DFT results

[r2SCAN meta-GGA] Mo₂NbTi₂ (R3̄m), (112̄3) surface: surface energy = 2.62 J/m²
[r2SCAN meta-GGA] chalcopyrite As₂MgSn (I4̄2d), (103) surface: surface energy = 0.73 J/m²
[DFT (PBEsol)] BaPd3Cu2 (P6/mmm), (11-20) surface: surface energy = 1.38 J/m²
[r2SCAN meta-GGA] In₅Pb (Cmmm), (151) surface: surface energy = 0.36 J/m²
[r2SCAN meta-GGA] LiInO2 (I41/amd), (001) surface: surface energy = 0.95 J/m²
[r2SCAN meta-GGA] CaS₄Y₂ (Pnma), (001) surface: surface energy = 0.67 J/m²
[r2SCAN meta-GGA] Cs3YTe3 (C2/m), (11-1) surface: surface energy = 0.12 J/m²
[r2SCAN meta-GGA] Mn₂Sc (Cmcm), (110) surface: surface energy = 1.57 J/m²
[r2SCAN meta-GGA] L1₂-ordered AgPt₃, (211) surface: surface energy = 1.67 J/m²
[r2SCAN+rVV10] GePb₂Se₂Te₂ (P2₁/m), (112̄) surface: surface energy = 0.27 J/m²
[r2SCAN meta-GGA] AsNa₃Se₃ (P2₁3), (210) surface: surface energy = 0.32 J/m²
[r2SCAN+rVV10] AlCu₂La₂ (P4/mbm), (110) surface: surface energy = 1.22 J/m²
[r2SCAN+rVV10] Hg₂NTi₄ (Fd3̄m), (211) surface: surface energy = 1.67 J/m²
[r2SCAN+U+rVV10] Cu2VO3(PO4) (Cm), (20-1) surface: surface energy = 0.68 J/m²
[r2SCAN meta-GGA] In₄Pt₄Y (P6₃/mmc), (101̄0) surface: surface energy = 1.20 J/m²
[r2SCAN meta-GGA] HfPdCu (I4mm), (001) surface: surface energy = 2.09 J/m²
[r2SCAN meta-GGA] DyHf₄N₄O₂ (Cmcm), (010) surface: surface energy = 1.62 J/m²
[r2SCAN meta-GGA] Al₈Fe₄Gd (I4/mmm), (100) surface: surface energy = 1.63 J/m²
[r2SCAN meta-GGA] GeNi₅Si (P4/mmm), (001) surface, no spin: surface energy = 2.18 J/m²
[r2SCAN meta-GGA] AlSb₃Zr₅ (P6₃/mcm), (112̄0) surface: surface energy = 1.43 J/m²
[r2SCAN+rVV10] Cu2ZnSiTe4 (I-4), (110) surface: surface energy = 0.63 J/m²
[r2SCAN meta-GGA] wurtzite-derived cadmium germanium nitride, (110) surface: surface energy = 1.53 J/m²
[r2SCAN+rVV10] C₆N₄ (ethenetetracarbonitrile) (P2₁/c), (111̄) surface: surface energy = 0.16 J/m²
[r2SCAN+rVV10] MgB4 (Pnma), (101) surface: surface energy = 2.29 J/m²